r²SCAN+rVV10 run on Zr(NEtMe)4 adsorbed on bare TiN(100), coverage 0.56 per nm², intact finished: distortion energy of the surface on adsorption = 0.67 eV, deformation energy of the adsorbate = 1.98 eV, interaction energy of adsorbate and substrate frozen in their adsorbed geometries = -5.62 eV, nonlocal dispersion contribution to the adsorption energy = -1.45 eV
r²SCAN+rVV10 run on Zr(NMe2)4 adsorbed on fluorinated wurtzite ZnO(10-10), with 11.9 F per nm², coverage 0.50 per nm², intact (remark: the surface is metastable, as it has a lower form; a bond of the surface opens) finished: distortion energy of the surface on adsorption = 2.01 eV, deformation energy of the adsorbate = 1.35 eV, interaction energy of adsorbate and substrate frozen in their adsorbed geometries = -6.40 eV, nonlocal dispersion contribution to the adsorption energy = -0.80 eV
r²SCAN+rVV10 run on Mn(EtCp)2 adsorbed on α-cristobalite SiO2(101) with 4.9 single silanols per nm², coverage 0.61 per nm², intact finished: distortion energy of the surface on adsorption = 0.17 eV, deformation energy of the adsorbate = 0.09 eV, interaction energy of adsorbate and substrate frozen in their adsorbed geometries = -1.27 eV, nonlocal dispersion contribution to the adsorption energy = -0.56 eV
r²SCAN+rVV10 run on SF4 adsorbed on the (0001) face of β-Si3N4 carrying 6.0 × 10¹⁴ cm⁻² NH2 and 6.0 × 10¹⁴ cm⁻² NH, coverage 0.67 per nm², intact finished: distortion energy of the surface on adsorption = 0.24 eV, deformation energy of the adsorbate = 0.27 eV, interaction energy of adsorbate and substrate frozen in their adsorbed geometries = -1.18 eV, nonlocal dispersion contribution to the adsorption energy = -0.21 eV, ΔZPE_ads = 0.01 eV, harmonic wavenumber of the highest-frequency adsorbate mode = 789 cm^-1
r²SCAN+rVV10 run on MoCl5/α-Al2O3(0001) adsorption system, bare surface, coverage 0.73 per nm², intact (remark: partly dissociated, with a bond stretched by over 18%; at best metastable, as a reacted form is lower in r2SCAN+rVV10; a bond of the surface opens) finished: distortion energy of the surface on adsorption = 5.22 eV, deformation energy of the adsorbate = 2.62 eV, interaction energy of adsorbate and substrate frozen in their adsorbed geometries = -10.96 eV, nonlocal dispersion contribution to the adsorption energy = -0.48 eV, ΔZPE_ads = 0.04 eV, harmonic wavenumber of the highest-frequency adsorbate mode = 817 cm^-1
r²SCAN+rVV10 run on CH3 adsorbed on Ru(0001) precovered with 1 ML H in fcc hollows, coverage 0.99 per nm², intact (remark: at best metastable, as a reacted form is lower in r2SCAN+rVV10) finished: distortion energy of the surface on adsorption = 0.32 eV, deformation energy of the adsorbate = 0.27 eV, interaction energy of adsorbate and substrate frozen in their adsorbed geometries = -1.65 eV, nonlocal dispersion contribution to the adsorption energy = -0.17 eV, ΔZPE_ads = 0.18 eV, harmonic wavenumber of the highest-frequency adsorbate mode = 3146 cm^-1
r²SCAN+rVV10 run on HCOOH on NH2/H-terminated Si(100)-(2×1), one of each per dimer, with the NH2 groups all on one side of the dimer row, coverage 0.85 per nm², intact (remark: at best metastable, as a reacted form is lower in r2SCAN+rVV10) finished: distortion energy of the surface on adsorption = 0.12 eV, deformation energy of the adsorbate = 0.12 eV, interaction energy of adsorbate and substrate frozen in their adsorbed geometries = -0.92 eV, nonlocal dispersion contribution to the adsorption energy = -0.14 eV, ΔZPE_ads = 0.01 eV, harmonic wavenumber of the highest-frequency adsorbate mode = 2986 cm^-1
r²SCAN+rVV10 run on dicobalt hexacarbonyl tert-butylacetylene adsorbed on bare NiSi(010), in the setting Pnma, whose b is the shortest axis, coverage 0.44 per nm², intact (remark: partly dissociated, with a bond stretched by over 18%; the thin slab distorts; the surface is metastable, as it has a lower form; a bond of the surface opens) finished: distortion energy of the surface on adsorption = 0.87 eV, deformation energy of the adsorbate = 5.35 eV, interaction energy of adsorbate and substrate frozen in their adsorbed geometries = -9.32 eV, nonlocal dispersion contribution to the adsorption energy = -1.17 eV
r²SCAN+rVV10 run on ZrCl4 adsorbate on a clean NiAl(110) substrate, coverage 1.08 per nm², intact finished: distortion energy of the surface on adsorption = 0.19 eV, deformation energy of the adsorbate = 2.59 eV, interaction energy of adsorbate and substrate frozen in their adsorbed geometries = -4.52 eV, nonlocal dispersion contribution to the adsorption energy = -0.62 eV, ΔZPE_ads = 0.01 eV, harmonic wavenumber of the highest-frequency adsorbate mode = 323 cm^-1
r²SCAN+rVV10 run on atomic N/Cu(100), clean surface, coverage 0.99 per nm² finished: distortion energy of the surface on adsorption = 0.13 eV, interaction energy of adsorbate and substrate frozen in their adsorbed geometries = -4.76 eV, nonlocal dispersion contribution to the adsorption energy = -0.13 eV, ΔZPE_ads = 0.09 eV, harmonic wavenumber of the highest-frequency adsorbate mode = 585 cm^-1
r²SCAN+rVV10 run on H2S adsorbed on amorphous InGaZnO4 with 6.9 OH per nm², coverage 0.86 per nm², intact (remark: one small patch, and a learned potential made the glass; the surface is metastable, as it has a lower form; at best metastable, as a reacted form is lower in r2SCAN+rVV10) finished: distortion energy of the surface on adsorption = 0.16 eV, deformation energy of the adsorbate = 0.03 eV, interaction energy of adsorbate and substrate frozen in their adsorbed geometries = -0.82 eV, nonlocal dispersion contribution to the adsorption energy = -0.23 eV, ΔZPE_ads = 0.07 eV, harmonic wavenumber of the highest-frequency adsorbate mode = 2619 cm^-1
r²SCAN+rVV10 run on HNMe2 adsorbed on a free monolayer of WS2, coverage 0.72 per nm², intact finished: distortion energy of the surface on adsorption = 0.00 eV, deformation energy of the adsorbate = 0.00 eV, interaction energy of adsorbate and substrate frozen in their adsorbed geometries = -0.38 eV, nonlocal dispersion contribution to the adsorption energy = -0.24 eV